Computed values

* a-InGaZnO4 (low density, 5.53 g/cc), O atom (bonded to 1 In, 1 Ga and 1 Zn; 3.19 Å from the defect) at an O vacancy holding one H (charge +1; as H on metal; the missing O was bonded to 1 Ga and 3 Zn; nearest metals Ga at 1.9 Å, Zn at 2.1 Å, Zn at 2.7 Å, Zn at 3.3 Å and Zn at 3.4 Å): r²SCAN (remark: such values missed their lab check; a learned potential made the glass) ¹⁷O quadrupole coupling C_Q (eQV_zz/h) 5.07 MHz, η (EFG) 0.52